Relaxed structures from a DFT study of interstitial O near the interface of amorphous Al2O3 on bixbyite In2O3(001)

They can include metastable forms and reference structures, such as a clean host or a free molecule. Learned potentials proposed many of the starting structures, and made any amorphous part.

A periodic cell (Al88In96O277, charge -2), relaxed in HSE06:
461
Lattice="10.1571 10.1571 0 -10.1571 10.1571 0 0 0 26.5713" pbc="T T T"
O -0.563 13.376 0.024
O -3.759 3.959 0.195
O 1.936 4.456 0.234
O -3.746 14.156 0.153
O 3.872 9.48 0.346
O 1.957 14.536 0.317
O -6.299 9.487 0.359
In 2.675 7.75 0.906
In 0.069 4.949 1.047
In -7.479 7.791 0.97
In -2.287 2.687 1.122
In -2.346 12.874 1.099
In 0.221 19.998 1.073
In 2.696 2.776 1.245
In 7.628 7.747 1.157
In -2.473 7.801 1.191
In 5.318 10.724 1.227
In 0.128 15.083 1.182
In -4.784 5.423 1.306
In 5.356 5.44 1.282
In 0.323 10.06 1.292
In -4.889 10.729 1.256
In 2.611 12.831 1.439
O -1.192 11.387 2.018
O -0.811 1.243 2.1
O -3.851 9.091 2.142
O 6.333 9.089 2.121
O 1.236 16.681 2.099
O 1.15 6.346 2.157
O -5.983 14.203 2.232
O 4.006 6.776 2.318
O 4.185 14.198 2.286
O -6.117 6.814 2.358
O 1.798 8.947 2.416
O -8.441 9.202 2.432
O -1.409 4.134 2.48
O -3.33 6.361 2.538
O -1.044 8.712 2.523
O 1.307 11.505 2.466
O -1.448 14.284 2.478
O -3.363 16.507 2.536
O -1.073 18.83 2.473
O -6.535 11.499 2.559
O 3.912 11.454 2.618
O -3.772 11.904 2.644
O 6.593 11.909 2.63
O 1.382 3.599 2.691
O 1.308 14.079 2.825
In 2.635 5.242 3.304
In -2.4 10.315 3.349
In 7.84 10.289 3.322
In 2.718 15.473 3.367
In 0.5 7.742 3.638
In -0.086 12.734 3.599
In 0.493 17.935 3.648
In -0.179 2.677 3.68
In -4.628 7.776 3.681
In 5.5 7.789 3.658
In 4.98 12.847 3.792
In -5.278 12.856 3.772
In 2.556 10.427 3.885
In -7.503 10.331 4.011
In -2.336 5.239 4.062
In -2.348 15.37 4.061
O -3.676 3.709 4.848
O -1.041 6.818 4.823
O -6.147 8.743 4.776
O 4.011 8.765 4.758
O 6.798 9.21 4.849
O -3.733 13.849 4.84
O -1.038 16.985 4.801
O 1.344 1.723 4.866
O 3.644 4.155 4.919
O 1.741 6.37 4.89
O -3.38 9.205 4.88
O -1.392 11.437 4.861
O 8.755 11.44 4.879
O 1.74 16.568 4.901
O 1.336 11.974 5.045
O 3.708 14.348 4.965
O -3.82 6.46 5.25
O 6.324 6.454 5.229
O -8.904 9.137 5.225
O 1.252 9.164 5.187
O -0.93 4.046 5.268
O -6.072 11.507 5.3
O 4.102 11.549 5.319
O -0.962 14.213 5.273
In 0.153 0.514 6.231
In -2.364 2.71 6.236
In 2.683 2.726 6.236
In 0.171 5.609 6.223
In -7.484 7.807 6.232
In -2.388 7.802 6.215
In 2.676 7.832 6.181
In 7.753 7.794 6.191
In -4.929 9.988 6.218
In 5.208 9.993 6.179
In 0.173 10.687 6.25
In -2.353 12.87 6.205
In -4.932 15.077 6.231
In 0.163 15.743 6.208
In -4.916 4.934 6.264
In 2.723 12.904 6.283
O 1.27 4.073 7.224
O -6.051 6.472 7.223
O 4.094 6.457 7.191
O -0.965 9.141 7.19
O -3.805 11.536 7.18
O 6.348 11.535 7.19
O -0.979 19.297 7.18
O 1.279 14.253 7.259
O -3.345 4.138 7.573
O -1.416 6.382 7.568
O 1.345 6.85 7.641
O -3.74 8.773 7.637
O 6.405 8.772 7.61
O -6.508 9.231 7.563
O 3.642 9.218 7.559
O -8.441 11.461 7.604
O -3.358 14.294 7.561
O -1.422 16.543 7.555
O -1.036 1.743 7.655
O 1.731 11.467 7.673
O -1.041 11.904 7.663
O -6.13 13.843 7.68
O 4.043 13.868 7.731
O 1.338 17.003 7.656
In 2.686 5.273 8.422
In -2.394 10.347 8.399
In 7.746 10.332 8.391
In 2.679 15.434 8.452
In 4.863 7.811 8.73
In 0.504 2.723 8.767
In -5.287 7.817 8.757
In -0.199 7.805 8.759
In -4.575 12.879 8.759
In 0.508 12.878 8.78
In 5.584 12.872 8.782
In -0.212 17.958 8.75
In -2.379 5.264 9.096
In -7.479 10.341 9.114
In 2.688 10.333 9.131
In -2.383 15.418 9.078
O -3.741 6.837 9.842
O 6.412 6.84 9.829
O -1.034 3.68 9.879
O 1.328 8.771 9.906
O -1.431 9.23 9.939
O 8.721 9.228 9.93
O -3.364 11.459 9.941
O 6.801 11.454 9.947
O -6.133 11.906 9.932
O -1.037 13.84 9.878
O 1.325 18.934 9.896
O 1.717 4.15 9.985
O 3.637 6.403 9.961
O 4.032 11.903 9.956
O 1.718 14.308 10.014
O 3.638 16.567 9.979
O -3.777 4.081 10.313
O -0.96 6.451 10.336
O -6.073 9.171 10.327
O 4.093 9.163 10.328
O -3.784 14.24 10.301
O -0.965 16.607 10.33
O 1.255 1.381 10.367
O 1.257 11.538 10.405
In -2.372 2.724 11.281
In 2.685 2.703 11.338
In 0.143 4.894 11.3
In -4.908 5.619 11.277
In 5.248 5.622 11.264
In -7.475 7.838 11.304
In -2.429 7.809 11.272
In 2.687 7.832 11.3
In 7.724 7.805 11.264
In 0.12 10.011 11.308
In -4.956 10.708 11.317
In 5.203 10.703 11.327
In -2.377 12.887 11.275
In 0.139 15.054 11.303
In 0.116 20.168 11.296
In 2.684 12.856 11.356
O -3.866 9.154 12.223
O 6.293 9.151 12.228
O -6.019 14.212 12.167
O 4.142 14.209 12.178
O -0.982 1.38 12.381
O 1.237 6.436 12.351
O -0.993 11.539 12.383
O 1.236 16.6 12.351
O -1.401 4.131 12.637
O -3.358 6.383 12.601
O -1.063 8.784 12.637
O -3.739 11.984 12.632
O 6.426 11.979 12.642
O -1.405 14.29 12.634
O -3.36 16.538 12.596
O -1.064 18.94 12.629
O 1.358 3.661 12.748
O -6.131 6.885 12.687
O 4.029 6.882 12.681
O -8.482 9.202 12.661
O 1.681 9.192 12.667
O -6.538 11.477 12.842
O 1.358 13.824 12.764
O 3.626 11.474 12.856
In 2.74 5.28 13.38
In -2.487 10.296 13.428
In 7.676 10.292 13.43
In 2.737 15.438 13.384
In 0.389 7.754 13.788
In 0.386 17.915 13.786
In -0.161 2.735 13.908
In -4.636 7.749 13.921
In 5.523 7.75 13.919
In -5.24 12.895 13.852
In -0.165 12.891 13.907
In 4.92 12.894 13.86
In -2.292 5.313 14.144
In -2.293 15.472 14.14
In -7.593 10.224 14.276
In 2.566 10.218 14.28
O 3.816 4.246 14.808
O 3.823 14.409 14.814
O -1.244 6.984 14.852
O -3.174 8.955 14.873
O 6.986 8.955 14.876
O -1.244 17.143 14.851
O 4.17 9.046 14.979
O -5.991 9.05 14.974
O 1.052 1.404 15.07
O -3.445 3.568 15.09
O 1.051 11.559 15.067
O -3.449 13.727 15.083
O -4.044 6.141 15.244
O 6.111 6.142 15.243
O 2.139 6.274 15.247
O -1.488 11.277 15.201
O 8.672 11.276 15.204
O -4.363 11.4 15.2
O 5.795 11.401 15.211
O 2.134 16.43 15.246
O -0.823 4.158 15.322
O -0.828 14.316 15.318
O 1.102 8.894 15.433
O 1.101 19.054 15.433
Al -2.912 12.156 15.782
Al 7.248 12.154 15.791
Al -2.161 8.063 15.942
Al 7.999 8.063 15.946
Al -0.021 0.164 16.086
Al -5.38 10.287 16.081
Al -0.022 10.32 16.081
Al 4.778 10.285 16.086
O -6.823 11.307 16.243
O 3.333 11.303 16.244
Al -4.139 4.737 16.253
Al 3.046 4.917 16.28
Al -4.136 14.896 16.251
Al 3.044 15.074 16.281
O 1.591 3.854 16.406
O 1.588 14.011 16.403
Al 1.912 2.076 16.717
Al 0.044 4.758 16.712
Al 1.664 7.28 16.667
Al 1.91 12.232 16.714
Al 0.04 14.917 16.706
Al 1.66 17.437 16.667
O -1.02 9.049 16.91
O -1.018 19.207 16.915
O -5.533 14.243 17.116
O 4.624 14.243 17.124
O 0.101 6.487 17.183
O 0.096 16.646 17.182
O -2.706 4.869 17.394
O -3.094 7.595 17.354
O 7.07 7.595 17.36
O -2.705 15.029 17.389
O 0.636 1.058 17.523
O 0.635 11.215 17.517
O -2.868 12.209 17.547
O 2.842 6.106 17.632
O -4.588 9.884 17.576
O 5.573 9.885 17.581
O 7.297 12.207 17.559
O 2.838 16.264 17.629
O 1.458 8.48 18.021
O 1.457 18.631 18.027
O -0.407 3.918 18.3
O -0.412 14.075 18.29
Al -2.171 3.465 18.412
Al -2.566 6.315 18.4
Al -0.298 8.131 18.355
O 2.444 12.918 18.447
Al -2.174 13.619 18.404
Al -2.563 16.469 18.406
Al -0.299 18.286 18.36
O 2.445 2.761 18.451
Al -4.31 8.281 18.576
Al 5.851 8.282 18.579
Al -5.994 13.346 18.556
Al 4.162 13.342 18.56
Al -3.656 10.961 18.712
Al 6.501 10.962 18.722
O -6.02 7.975 18.961
O 4.137 7.982 18.965
Al 1.086 3.576 19.334
Al -9.397 10.849 19.265
Al 0.759 10.85 19.258
Al 1.084 13.74 19.322
Al 3.332 6.194 19.399
O -3.945 6.584 19.395
O 6.21 6.585 19.394
O -1.256 6.949 19.441
Al -7.552 8.699 19.35
Al 2.598 8.697 19.351
O -5.156 11.954 19.366
O 4.999 11.95 19.371
Al 3.304 16.335 19.4
O -1.251 17.101 19.451
O -3.343 9.399 19.589
O 6.816 9.399 19.595
O -0.423 9.531 19.588
O -0.422 19.688 19.596
O -3.23 3.894 19.725
O 4.276 4.549 19.652
O -3.233 14.056 19.712
O 4.273 14.698 19.663
O -7.699 10.408 19.751
O 2.453 10.408 19.752
O -2.447 11.597 20.027
O 7.711 11.593 20.047
O 0.297 12.342 20.134
O 0.294 2.181 20.151
O 1.859 4.887 20.201
O 1.844 15.079 20.157
O 2.108 7.314 20.301
O 2.119 17.49 20.324
Al -4.213 5.317 20.603
Al -4.213 15.473 20.599
Al -1.921 9.825 20.651
Al 8.237 9.821 20.657
Al -6.22 11.155 20.772
Al 3.931 11.158 20.777
Al -3.667 12.721 20.915
Al 6.494 12.72 20.93
O -5.862 6.249 21.208
O 4.291 6.256 21.201
Al -1.591 6.779 21.254
Al -1.574 16.928 21.267
Al 3.709 4.218 21.411
Al 3.718 14.378 21.422
Al -0.897 12.416 21.534
O -7.053 12.618 21.487
O 3.1 12.626 21.494
Al -0.901 2.252 21.556
Al 1.663 6.14 21.635
Al 1.671 16.309 21.639
O -2.844 5.67 21.726
O -4.619 11.379 21.727
O 5.531 11.385 21.737
O -2.835 15.821 21.719
O -2.262 8.367 21.787
O 7.902 8.363 21.791
O -6.413 9.488 21.763
O 3.73 9.496 21.767
O -4.7 14.097 21.778
O 5.46 14.097 21.793
O -0.108 6.099 21.982
O -0.971 10.69 21.985
O 9.183 10.68 22.005
O -0.089 16.27 22.016
O -2.401 2.934 22.125
O -2.396 13.094 22.096
Al -6.16 7.705 22.196
Al 3.979 7.709 22.198
O 0.141 13.551 22.441
O 0.143 3.373 22.483
O 2.49 4.645 22.634
O 2.464 14.824 22.597
Al 1.826 2.843 22.791
Al 1.81 13.02 22.788
O 2.397 7.316 22.852
O -8.651 11.112 22.918
O 2.422 17.487 22.88
O 1.49 11.143 22.956
Al -3.221 4.229 23.117
Al -3.193 14.385 23.092
Al -7.205 10.146 23.199
Al 2.933 10.16 23.202
Al -3.212 8.312 23.345
Al 6.94 8.306 23.336
Al 0.021 0.072 23.395
Al -0.199 4.94 23.389
Al -0.012 10.264 23.41
Al -0.147 15.09 23.42
O -4.928 7.746 23.479
O 5.233 7.729 23.462
Al -4.412 11.347 23.478
Al 5.719 11.363 23.489
O 0.118 8.609 23.95
O -3.247 10.032 23.973
O 6.898 10.036 23.969
O 0.129 18.73 23.95
O -6.037 11.078 24.115
O 4.093 11.111 24.114
O -1.725 4.699 24.167
O -4.021 5.418 24.169
O -3.991 12.899 24.15
O 6.138 12.905 24.19
O -1.694 14.846 24.162
O -3.997 15.557 24.157
O -2.187 7.43 24.444
O -2.194 17.571 24.43
O 0.897 5.809 24.509
Al 1.767 7.676 24.547
O 1.574 13.378 24.548
O 1.663 3.119 24.567
O 2.571 9.293 24.621
O 0.897 16.033 24.58
Al 1.776 17.851 24.561
O -7.64 9.347 24.651
O -0.725 11.267 24.737
O -0.659 1.058 24.759
Al -5.333 6.33 24.922
Al 4.846 6.318 24.888
Al 2.337 4.838 25.136
O 4.113 4.547 25.232
Al -2.656 5.871 25.244
O 4.084 14.734 25.243
Al 2.305 14.994 25.239
Al -2.639 15.997 25.241
O 3.164 6.764 25.438
Al -0.685 7.858 25.427
Al -2.24 10.523 25.402
Al 7.935 10.513 25.365
Al -0.694 17.959 25.406
O 3.145 16.971 25.514
Al 0.474 2.254 25.568
Al 0.448 12.423 25.558
Al -4.901 13.393 25.575
Al 5.207 13.4 25.618
Al -6.933 10.635 25.75
Al 3.208 10.623 25.748
O -4.136 6.698 26.303
O 6.034 6.705 26.282
O 0.928 7.968 26.252
O -1.523 9.192 26.343
O 8.622 9.168 26.314
O 1.561 11.261 26.345
O 0.889 18.268 26.319
O -5.974 12.16 26.429
O -0.586 3.216 26.541
O -1.371 6.368 26.546
O -8.577 11.321 26.518
O 6.952 11.329 26.504
O -3.305 11.351 26.467
O 4.164 12.156 26.469
O -1.355 16.525 26.536
